DFT results

When a bilayer of α-In2Se3-type In2S3 (fourfold side up) on α-In2Se3-type In2S3 (fourfold side down) in AbBcA AbCcA stacking (site letters run upward through the stack, cations lowercase and anions uppercase) is calculated with rev-vdW-DF2 (remark: not checked against measurements; sensitive to the choice of valence shells), the energy relative to AbBcA BcAaB stacking is 101.05 meV per unit cell and the interlayer distance between facing atomic planes is 3.694 Å.
We ran HSE06-D3(BJ) on r2SCAN+rVV10 geometries on a bilayer of α-In2Se3 (fourfold side up) on α-In2Se3 (fourfold side down) in AbBcA AbCcA stacking (sites lettered from the bottom, anions in capitals) (remark: not checked against measurements; sensitive to the layer spacing, which this method didn't relax) and found that its energy relative to AbBcA BcAaB stacking is 167.95 meV per unit cell.
We ran HSE06-D3(BJ) on r2SCAN+rVV10 geometries on a bilayer of α-In2Se3-type Ga2Se3 (fourfold side up) on α-In2Se3-type Ga2Se3 (fourfold side down) in AbBcA CaBbC stacking (site letters run upward through the stack, cations lowercase and anions uppercase) (remark: not checked against measurements; sensitive to the layer spacing, which this method didn't relax) and found that its energy relative to AbBcA BcAaB stacking is 18.52 meV per unit cell.
We ran HSE06-D3(BJ) on r2SCAN+rVV10 geometries on a bilayer of α-In2Se3-type Ga2S3 (fourfold side up) on α-In2Se3-type Ga2S3 (fourfold side down) in AbBcA AbCcA stacking (site letters run upward through the stack, cations lowercase and anions uppercase) (remark: not checked against measurements; sensitive to the layer spacing, which this method didn't relax) and found that its energy relative to AbBcA BcAaB stacking is 105.93 meV per unit cell.